Computed values

According to ωB97X-D3(BJ), the reactant complex of the gas-phase protolysis Pt(CH3)2(cod) + H2O2 → Pt(CH3)(OOH)(cod) + CH4 (singlet; cod: 1,5-cyclooctadiene) has an entropy relative to the separated reactants at 298 K and 1 bar of -135.7 J/(mol K) and a Hirshfeld charge of the first reactant fragment of 0.05 e.
At the ωB97X-D3(BJ) level, the reactant complex of the gas-phase ligand exchange Cu(acac)2 + AlI3 → Cu(acac)I + Al(acac)I2 (doublet; acac: acetylacetonate) shows an entropy relative to the separated reactants at 298 K and 1 bar of -185.7 J/(mol K), a Hirshfeld charge of the first reactant fragment of 0.30 e and an α minus β electron population on the first reactant's atoms of 1.00.
At the ωB97X-D3(BJ) level, the gas-phase complex formed between HfF₄ and (CH₃)₂NNH₂ before protolysis releases HF and leaves Hf(CH₃N(CH₃)NH)F₃ (singlet state) shows an entropy relative to the separated reactants at 298 K and 1 bar of -168.3 J/(mol K) and a Hirshfeld charge of the first reactant fragment of -0.42 e.
At the ωB97X-D3(BJ) level, the prereactive complex in the gas-phase abstraction reaction of MoBr₄ with SiCl₃ forming MoBr₃ and SiBrCl₃ (quartet PES) shows an entropy relative to the separated reactants at 298 K and 1 bar of -179.6 J/(mol K), a length of the extra molybdenum-silicon bond connecting the two reaction partners of 2.74 Å, a Mayer bond order of the additional Mo–Si bond between the two reactants of 0.44, a Hirshfeld charge of the first reactant fragment of -0.01 e and an α minus β electron population on the first reactant's atoms of 2.50.
According to ωB97X-D3(BJ), the product complex of the gas-phase silylation Cu(dmap)2 + SiHCl3 → Cu(SiCl3)(dmap) + Hdmap (doublet; Hdmap: 1-dimethylamino-2-propanol, dmap: 1-dimethylamino-2-propoxide) has an entropy relative to the separated reactants at 298 K and 1 bar of -172.7 J/(mol K), a Hirshfeld charge of the first reactant fragment of 0.24 e and an α minus β electron population on the first reactant's atoms of 0.84.
At the ωB97X-D3(BJ) level, the product complex of the gas-phase ligand exchange Ti(N(CH3)2)2Cl2 + Si2H6 → TiH(N(CH3)2)Cl2 + CH3N(CH3)SiH2SiH3 (singlet state) shows an entropy relative to the separated reactants at 298 K and 1 bar of -193.1 J/(mol K) and a Hirshfeld charge of the first reactant fragment of 0.01 e.
According to ωB97X-D3(BJ), the pre-reactive complex for the protonolysis reaction Ga(C₂H₅)₂(NH₂) + NH₃ → Ga(C₂H₅)(NH₂)₂ + C₂H₆ in the gas phase (singlet state) has an entropy relative to the separated reactants at 298 K and 1 bar of -127.9 J/(mol K) and a Hirshfeld charge of the first reactant fragment of -0.24 e.
According to ωB97X-D3(BJ), the reactant complex of the gas-phase ligand exchange V(N(CH3)2)4 + AlCl3 → V(N(CH3)2)3Cl + Al(N(CH3)2)Cl2 (doublet state) has an entropy relative to the separated reactants at 298 K and 1 bar of -190.6 J/(mol K), a Hirshfeld charge of the first reactant fragment of 0.32 e and an α minus β electron population on the first reactant's atoms of 0.99.
According to ωB97X-D3(BJ), the product complex of the gas-phase abstraction V(N(CH3)2)4 + OH → V(CH3NCH2)(N(CH3)2)3 + H2O (triplet) has an entropy relative to the separated reactants at 298 K and 1 bar of -118.0 J/(mol K), a Hirshfeld charge of the first reactant fragment of 0.22 e and an α minus β electron population on the first reactant's atoms of 2.00.
According to ωB97X-D3(BJ), the reactant complex of the gas-phase protolysis Pt(CH3)(cod)(OH) + H2O → Pt(cod)(OH)2 + CH4 (singlet; cod: 1,5-cyclooctadiene) has an entropy relative to the separated reactants at 298 K and 1 bar of -118.7 J/(mol K) and a Hirshfeld charge of the first reactant fragment of 0.10 e.
At the ωB97X-D3(BJ) level, an intermediate of the gas-phase ligand exchange MoCp2Cl2 + AlH3 → MoHCpCl2 + AlH2Cp (S = 0, new bonds formed and old bonds not yet broken) shows an entropy relative to the separated reactants at 298 K and 1 bar of -157.2 J/(mol K), a length of the extra molybdenum-aluminum bond connecting the two reaction partners of 2.96 Å, a Mayer bond order of the additional Mo–Al bond between the two reactants of 0.35 and a Hirshfeld charge of the first reactant fragment of 0.14 e.
At the ωB97X-D3(BJ) level, the prereactive complex in the gas-phase abstraction reaction of Nb(CH₃)₃Cl₂ with OH forming Nb(CH₂)(CH₃)₂Cl₂ and H₂O (doublet state) shows an entropy relative to the separated reactants at 298 K and 1 bar of -143.3 J/(mol K), a length of the extra niobium-oxygen bond connecting the two reaction partners of 2.12 Å, a Mayer bond order of the additional Nb–O bond between the two reactants of 0.56, a length of the extra chlorine-oxygen bond connecting the two reaction partners of 2.27 Å, a Mayer bond order of the additional Cl–O bond between the two reactants of 0.42 and a Hirshfeld charge of the first reactant fragment of 0.04 e.
According to ωB97X-D3(BJ), the entrance-channel complex of the gas-phase oxygen transfer CuI + N₂O → CuOI + N₂ (singlet state) has an entropy relative to the separated reactants at 298 K and 1 bar of -138.2 J/(mol K), a length of the extra copper-nitrogen bond connecting the two reaction partners of 1.91 Å, a Mayer bond order of the additional Cu–N bond between the two reactants of 0.35 and a Hirshfeld charge of the first reactant fragment of -0.11 e.
According to ωB97X-D3(BJ), the reactant complex (RC) for the ligand-exchange reaction SiCl₂(CH₃)₂ + Al(CH₃)₃ → SiCl(CH₃)₃ + Al(CH₃)₂Cl in the gas phase (singlet state) has an entropy relative to the separated reactants at 298 K and 1 bar of -157.7 J/(mol K) and a Hirshfeld charge of the first reactant fragment of 0.22 e.
According to ωB97X-D3(BJ), the pre-reactive complex for the protonolysis reaction Al(CH₃)₂Cl + CH₃SH → Al(CH₃S)(CH₃)₂ + HCl in the gas phase (singlet state) has an entropy relative to the separated reactants at 298 K and 1 bar of -160.6 J/(mol K) and a Hirshfeld charge of the first reactant fragment of -0.30 e.
According to ωB97X-D3(BJ), the HfH₃F···SiH₃F product complex formed by gas-phase ligand exchange between HfH₂F₂ and SiH₄ (singlet state) has an entropy relative to the separated reactants at 298 K and 1 bar of -123.7 J/(mol K) and a Hirshfeld charge of the first reactant fragment of -0.08 e.